Calculated properties

Compound & Symmetry & Case & Theory & Remark & Result \\
\hline
CaRh2Ge2 (calcium rhodium germanide) & I4/mmm, #139 & - & PBEsol + Boltzmann transport & the same calculation in r2SCAN missed its lab check & λ_a at 295 K, electron mean free path from (ρλ)_a/ρ_ph,a 12.4 nm; EMFP at 295 K, ∥ c (ρλ product / phonon-limited resistivity) 15.4 nm; λ_e along a (current-weighted, T = 295 K) 13.5 nm; current-weighted average electronic mean free path in the c direction at 295 K 15.8 nm \\
otherwise H-passivated Ge(001)-2×1 surface & - & reaction GeH3* → GeH* + H2(g) (elimination from an adsorbed fragment; the group's H leaves with one of its own H atoms) at the two atoms of one dimer (Ge-GeH3 and Ge-H), 2.56 nm² supercell & transition-state theory on RPBE//r²SCAN+rVV10 & not checked against measurements; a higher saddle may lie on the way; the surface rearranged as it relaxed & log k (base 10, s⁻¹), 300 °C -0.7; log k (base 10, s⁻¹), 400 °C 1.4; log k (base 10, s⁻¹), 500 °C 2.9 \\
F-loss channel forming SeO2⁻ in DEA to gaseous SeO2F & - & - & r²SCAN-D4//ωB97X-D3(BJ) & not checked against measurements & 0 K thermochemical limit for the reaction 0.13 eV \\
CHCHCHC* dissociation into CCHCHC* and H* on the Si-terminated C49-TiSi2(021) surface (a < c < b) & - & - & rev-vdW-DF2 & this method missed its lab check & energy barrier for the surface reaction from the adsorbed initial state 0.71 eV \\
AlMeCl2 adsorbed on bare cubic TaN(100), distorted & - & coverage 0.65 per nm², intact & rev-vdW-DF2 & the same calculation in r2SCAN+rVV10 missed its lab check; the thin slab distorts; counts from the monomer, though the vapour can be largely dimers; the surface is metastable, as it has a lower form & E_ads (negative for stable adsorption) -2.78 eV \\
the gas-phase ligand exchange Ir(Me-amd)(CO)2 + BH3 → IrH(CO)2 + BH2N(C(CH3)(NCH3))(CH3) & - & Me-amd: N,N'-dimethylacetamidinate & ωB97X-D3(BJ) & - & entropy change at 298 K and 1 bar from the separated reactants to the singlet activated complex of step 2 of 2 -180.8 J/(mol K); ΔZPE‡ relative to separated reactants (singlet path, step 2 of 2) 14.5 kJ mol⁻¹ \\
amorphous In-Ga-Zn oxide (In:Ga:Zn = 2:1:3) & - & O atom (bonded to 3 In and 1 Zn; 3.58 Å from the defect) at interstitial H (charge +1; as a hydroxyl; nearest metals Zn at 2.3 Å, Zn at 2.3 Å, Zn at 2.7 Å, Zn at 2.7 Å and Ga at 2.8 Å) & r2SCAN & such values missed their lab check; a learned potential made the glass & oxygen-17 quadrupolar coupling C_Q 1.45 MHz; asymmetry η_Q of the quadrupole coupling tensor 0.87 \\
SiH2(CH2CH3)(N(CH3)2) + ZnH(C2H5) product channel of the gas-phase SiH3N(CH3)2 + Zn(C2H5)2 reaction & - & - & ωB97X-D3(BJ) & - & S(products) − S(reactants) at 298 K and 1 bar -12.1 J/(mol K); ZPE correction to ΔH_rxn -0.6 kJ mol⁻¹ \\
Al-doped monoclinic Hf0.5Zr0.5O2 (P21/c) with Al on 6.25% of cation sites and charge-compensating vacancies on 1.56% of O sites & - & polar-phase (111) in-plane lattice, ε_∥ = +3%, this phase in its lowest-energy epitaxial orientation, single quasirandom Hf15Zr15Al2O63 supercell & r²SCAN+rVV10 & - & Al effective coordination number 4.8; mean bond distance of Al to its bonded neighbours 1.906 Å; Hf effective coordination number 6.6; mean bond distance of Hf to its bonded neighbours 2.123 Å; Zr effective coordination number 6.6; mean bond distance of Zr to its bonded neighbours 2.134 Å \\
CpH adsorbed on bare NiSi(010), in the setting Pnma, whose b is the shortest axis & - & intact molecule, surface coverage 0.89 nm^-2 & r²SCAN+rVV10 & the thin slab distorts; the surface is metastable, as it has a lower form & net Bader charge of the adsorbate -1.27 e; Φ(with adsorbate) − Φ(without adsorbate) -0.60 eV \\
isolated C adatom on Ti(0001) & - & - & PBEsol & not checked against measurements; the adatom is metastable, as it's lower once it enters or rearranges the surface; the program warned about an electronic state & adsorption energy referenced to the isolated gas-phase atom (negative if bound) -8.812 eV \\
reactant complex of the gas-phase reaction Si(CH3)3(NHSi(CH3)3) + Si(O)(OSiH3)2 → Si(CH3)3(NHSi(OSiH3)2(OSi(CH3)3)) & - & singlet; second reactant: a molecular model of a silanone, which is an Si=O; surface modeled: silica & ωB97M-V//ωB97X-D3(BJ) & not checked against measurements & ΔH(298 K) relative to separated reactants -151.5 kJ mol⁻¹ \\
O vacancy near the nitrided SiO2/4H-SiC interface (polar faces) & - & in amorphous SiO2, 4.3 Å from interface 2 (nitrided SiO2 on C-face 4H-SiC(000-1)), site bonded to 2 Si & r2SCAN & one site in one model; one charge is only metastable; not converged with the cell's size; the same calculation in HSE06 missed its lab check & ε(+2/0) − E_VBM, 4H-SiC -0.24 eV \\
two-atom system of uncharged Tc and In in free space & - & lowest-energy electronic solution found, classical scattering integral over the repulsive part of the pair potential, energy as E_CM & scalar-relativistic MP2 & not checked against measurements & transport cross section at 100 eV 5.17 Å²; transport cross section at 300 eV 3.28 Å²; transport cross section at 1000 eV 1.86 Å²; transport cross section at 3000 eV 1.02 Å² \\
hydroxyl-covered monoclinic HfO2(-111) with OH densities of 2.3 nm⁻² (terminal) and 2.3 nm⁻² (bridging) & - & F atom (bonded to Hf of the surface; accepting an H bond from O; one of 2 alike) of reacted F2 (split into 2 × F (on Hf)), surface coverage 0.76 nm⁻² & r²SCAN ΔSCF on r²SCAN+rVV10 geometries & its lab check passed, but had no case like this; other products may be lower & F 1s XPS binding energy referred to the vacuum level of the surface before adsorption and calibrated to a single measured peak 689.19 eV \\
gas-phase reaction MoMe6 + H2O → MoMe5(OH) + CH4 & - & - & transition-state theory on r²SCAN-D4//PBE0-D3(BJ) & not checked against measurements; the barrier from the reactants' complex may be much higher & log10 of the reaction frequency per molecule (s⁻¹) in 100 Pa of co-reactant at 200 °C -2.7; log10 of the reaction frequency per molecule (s⁻¹) in 100 Pa of co-reactant at 300 °C -1.9; log10 of the reaction frequency per molecule (s⁻¹) in 100 Pa of co-reactant at 400 °C -1.3 \\
ion-pair production in the gas phase (e + BrNO → NO⁺ + Br⁻ + e) & - & - & ωB97M-V//ωB97X-D3(BJ) & not checked against measurements & 0 K thermochemical limit for the reaction 7.10 eV \\
aqueous half-reaction [RuO2F2(OH)]⁻ + H2O + 2 H⁺ + 2 e⁻ ⇌ [RuF2(OH)3(H2O)]⁻ & - & - & PBE0-D3(BJ)/SMD//B3LYP-D4 with 12 explicit outer waters & the method's mean absolute error on like measurements is 0.19 V & standard half-cell reduction potential versus SHE 1.20 V \\
amorphous mixed oxide of indium, gallium and zinc in the atomic proportions 2:1:2 & - & O atom (bonded to 1 In, 1 Ga and 2 Zn; 2.81 Å from the defect) at an O vacancy (charge +2; the missing O was bonded to 1 Ga and 3 Zn; nearest metals Ga at 2.1 Å, Zn at 2.2 Å, Zn at 2.3 Å, Zn at 2.7 Å and Zn at 3.2 Å) & r2SCAN & not checked against measurements; a learned potential made the glass; includes a lasting rearrangement of the glass; without the cell's charged background, about 0.2 eV higher per unit of positive charge; with the core hole its sign may differ & initial-state O 1s core-level shift (CLS) from the mean O binding energy in the defect-free film 0.47 eV; ΔE_B(O 1s, initial state) with respect to the same site in the defect-free cell 0.27 eV \\
Ta4N5 (tantalum nitride) & I4/m, #87 & Co at an interstitial site (Co_i) & RPBE on r²SCAN geometries & not checked against measurements & heat of solution of Co from bulk cobalt 2.33 eV \\
reaction PtCl2(CO)2(g) + 4 SiH3Cl(g) → PtSi(s) + 3 SiCl2(g) + 2 CO(g) + 6 H2(g) & - & - & optB88-vdW//rev-vdW-DF2 & this method missed its lab check, putting depositions too far uphill & reaction energy without zero-point or thermal corrections 2.20 eV; free energy change of the reaction at 200 °C, 1 bar of each gas -1.85 eV; free energy change of the reaction at 300 °C, 1 bar of each gas -2.60 eV; free energy change of the reaction at 400 °C, 1 bar of each gas -3.36 eV \\
non-defective O site near the a-Al2O3/In2O3(001) (bixbyite) interface & - & 1.9 Å into the amorphous Al2O3 from interface 2, total charge +1, reaction: O-H → H on another O, sought towards the channel's middle & r²SCAN + harmonic transition-state theory & one path at one site in one model; only H's modes are counted; no tunnelling; not checked against measurements & ratio of forward rate constants for H and D, k_f(H)/k_f(D), at 125 °C 3.5; ratio of forward rate constants for H and D, k_f(H)/k_f(D), at 400 °C 2.3; hydrogen/deuterium rate ratio of the back reaction at 125 °C 3.6; hydrogen/deuterium rate ratio of the back reaction at 400 °C 2.3 \\
bare bixbyite In2O3(111) & - & reaction In* + 3 CH3SH(g) → In vacancy holding 3 H + In(SCH3)3(g) at a top In atom (originally bonded to 5 O), 1.78 nm² cell & ωB97M-V//r²SCAN+rVV10 & r2SCAN+rVV10 missed its lab check on which materials etch & ΔE_rxn per atom removed (overall reaction) -0.41 eV \\
bare molybdenum(110) & - & iodoethane adsorbed, surface cell area 1.12 nm² & transition-state theory on r²SCAN+rVV10 & - & Arrhenius activation energy for molecular desorption (250 °C) 1.48 eV; log10 of the pre-exponential factor for molecular desorption in s⁻¹ at 250 °C 16.2; log10 of the molecular desorption rate constant in s⁻¹ at 150 °C -1.4; log10 of the molecular desorption rate constant in s⁻¹ at 250 °C 2.0; log10 of the molecular desorption rate constant in s⁻¹ at 350 °C 4.3; log10 of the molecular desorption rate constant in s⁻¹ at 450 °C 5.9 \\
the gas-phase oxygen transfer Rh(acac) + N2O → RhO(acac) + N2 & - & acac: acetylacetonate & PW6B95-D3(BJ)//ωB97X-D3(BJ) & the same calculation in ωB97M-V missed its lab check on transition metals' reaction enthalpies; a ground state's spin is unsure & Δ_rH(298 K) -209.0 kJ mol⁻¹ \\
Si(100)-(2×1), with one H on each dimer atom versus methylated amorphous SiO2 (a model of SiOCH), with 2.8 Si-CH3 and 1.4 OH per nm² & - & initial uptake of bis(ethylcyclopentadienyl)ruthenium after the inhibitor butylphosphonic acid (100 Pa; a full layer wherever it stays), precursor partial pressure 10 Pa & transition-state theory on optB88-vdW//r²SCAN+rVV10 (no better than guessing on published processes) & r2SCAN+rVV10 missed its lab check on sticking probabilities; first steps on ideal surfaces, not a film's selectivity; one patch of a glass that a learned potential made; the slab may have a lower form; this approach missed its lab check on selectivity & log₁₀[r_uptake(H-terminated Si)/r_uptake(SiOCH)] at 150 °C -53.3; log₁₀[r_uptake(H-terminated Si)/r_uptake(SiOCH)] at 250 °C -43.8; log₁₀[r_uptake(H-terminated Si)/r_uptake(SiOCH)] at 350 °C -37.1 \\
zinc-blende AlAs & - & La atom occupying an Al lattice site (La_Al), neutral point defects, number density 1·10²⁰ cm⁻³ & r²SCAN + T-matrix and Boltzmann transport & this method missed its lab check & lattice thermal conductivity κ_L at 300 K in the mass-only approximation for defect scattering 37.8 W/(m K); κ_lat at 300 K with the defect modeled as a pure force-constant perturbation 27.8 W/(m K) \\
SiO2 (amorphous, 4.1 surface OH per nm²) & - & surface O atom (bonded to Si, and to Hf of the adsorbate; 0.3 Å below the adsorbate-free surface's top heavy atom; one of 2 alike) beside the adsorbed product of the step O-H* + O-Hf(OH)3* → (O)2Hf(OH)2* + H2O (earlier: HfCl4 binds at O-H and loses Cl as HCl, then H2O replaces the grafted group's Cl with OH, releasing HCl (three times)), surface coverage 0.69 nm⁻² & PBEsol ΔSCF on r²SCAN+rVV10 geometries & its lab check passed, but had no case like this; one small patch, and a learned potential made the glass; the surface is metastable, as it has a lower form; the product may have lower forms & O 1s XPS binding energy referred to the vacuum level of the surface before adsorption and calibrated to a single measured peak 537.22 eV; ΔE_B(O 1s) relative to the substrate line -0.94 eV \\
HfO2 with an interfacial layer of SiO2 on Si0.75Ge0.25(001) strained to match silicon & - & Si atom (bonded to 2 O at 1.63 to 1.64 Å, 1 Si at 2.36 Å and 1 Ge at 2.45 Å; 4.6 Å from the defect's centre; 0.2 Å into the Si0.75Ge0.25 from the Si0.75Ge0.25/SiO2 interface at the channel's upper face) at interstitial H (charge +1; 0.9 Å into the Si0.75Ge0.25 from the Si0.75Ge0.25/SiO2 interface at the channel's upper face) in a stack & HSE06 & one small model of the interface; the alloy is an ordered stand-in & ground-state IAO charge of Si 1.11 e \\
tetragonal GeO2 & - & W atom occupying a Ge lattice site (W_Ge), lowest formation energy configuration for each q & r2SCAN & not checked against measurements & minimum principal component of the elastic dipole tensor, charge state +2, Fermi level at the valence band maximum (positive for expansion) 5.1 eV; middle eigenvalue of the elastic dipole tensor, charge state +2, E_F at the valence band maximum (positive for lattice expansion) 12.4 eV; largest principal value of the elastic dipole tensor in charge state +2 with the Fermi level at the VBM (positive for lattice expansion) 15.7 eV \\
removal of one chlorine atom from an isolated BiCl3 molecule to leave BiCl2 & - & - & r²SCAN-D4//ωB97X-D3(BJ) & not checked against measurements & bond dissociation energy at 0 K 3.13 eV \\
sapphire (Al2O3) & - & Mn atom occupying an Al lattice site (Mn_Al), 1 × 10^20 defects per cm^3, each with charge +1 and 3 unpaired electrons, no phonon scattering by free carriers & HSE06 (partly with r²SCAN force constants) + T-matrix and Boltzmann transport & the same calculation in r2SCAN missed its lab check on dopants that give free carriers; the defect's scattering is probably a little low; leaves out scattering by the defect's spin or reorientation & mean phonon-defect scattering rate τ⁻¹ at 2 THz from the force-constant perturbation V_K alone 0.068 ns⁻¹; mean phonon-defect scattering rate τ⁻¹ at 3 THz from the force-constant perturbation V_K alone 0.41 ns⁻¹; mean phonon-defect scattering rate τ⁻¹ at 4 THz from the force-constant perturbation V_K alone 1.4 ns⁻¹; mean phonon-defect scattering rate τ⁻¹ at 6 THz from the force-constant perturbation V_K alone 8.1 ns⁻¹; mean phonon-defect scattering rate τ⁻¹ at 8 THz from the force-constant perturbation V_K alone 24 ns⁻¹; mean phonon-defect scattering rate τ⁻¹ at 12 THz from the force-constant perturbation V_K alone 63 ns⁻¹ \\